Calculations on Li2O6SiW [R-3, #148] (ordered R-3 structure with 0% unlike-atom pairs) with DFT (PBEsol) yield an energy relative to the R3 order of 169.9 meV/atom.
Calculations on Nb5Ti2 [C2/m, #12] with HSE06 hybrid DFT yield a formation energy of 0.05 eV/atom.
With r2SCAN meta-GGA, we obtain for Co8Mn4SiSn3 [R-3m, #166] (in the unit cell of Mn4Co8Ge3Si) a mean distance to the nearest neighbour of 2.381 Å and a mean distance from the Sn site to its 8 nearest neighbours of 2.473 Å.
With r2SCAN meta-GGA, we obtain for MgMnCoPt [F-43m] a net magnetic moment of 1.28 μB/atom.